compound & space group & theory & result \\
\hline
RbCeO(AsO$_{4}$) & C2/c & DFT-r2SCAN & hole effective mass along [001] 0.68 m_0; hole effective mass perpendicular to the bc plane 33 m_0 \\
AgAu$_{3}$Al$_{2}$ & C2/m & DFT-r2SCAN & R(450 nm) 65 %; R(550 nm) 66 %; R(633 nm) 67 %; R(650 nm) 68 % \\
KBaBP$_{2}$O$_{8}$ & Cc & DFT-HSE06 & calculated E$_{g}$^dir 7.24 eV; calculated band gap with SOC 7.19 eV \\
YNiRuGa$_{2}$ & I$\bar{4}$m2 & DFT-r2SCAN & density of states at the Fermi level 0.52 per eV per atom \\
RaSc$_{2}$F$_{8}$ & C2/m & DFT-r2SCAN & electron occupation of the 3d subshell per scandium atom 1.0; occupied Sc 3d band center relative to the valence band maximum -2.60 eV; electron occupation of the 2p subshell per fluorine atom 5.7; occupied F 2p band center relative to the valence band maximum -1.82 eV \\
HgGa$_{2}$Se$_{2}$S$_{2}$ & C2 & r2SCAN+rVV10 & calculated E$_{g}$^dir 1.64 eV; calculated band gap with SOC 1.60 eV \\
C$_{8}$H$_{12}$Cu$_{2}$O$_{8}$P$_{2}$ & P2$_{1}$/c & r2SCAN+rVV10 & C$_{44}$ 12.1 GPa; C$_{55}$ 22.7 GPa; C$_{66}$ 7.0 GPa; C$_{15}$ -24.9 GPa; C$_{25}$ 0.2 GPa; C$_{35}$ 2.7 GPa \\
NaTeO$_{2}$Br & P2$_{1}$/m & r2SCAN shifted to the HSE06 gap & refractive index extrapolated to infinite wavelength 2.02; electronic dielectric constant 4.06; real refractive index (589 nm) 2.10; long-wavelength refractive-index anisotropy 0.230; refractive-index anisotropy at 589 nm 0.279; Abbe number 16 \\